| crystal | space group | system | functional | DOS within ~0.2 eV of EF [states/eV per atom] |
|---|---|---|---|---|
| Hf3C2N | C2/m | (100) surface, 13.7 Å film | r2SCAN+rVV10 | 0.207 |
| Co2NiSi6 | P-3m1 | - | LDA | 0.233 |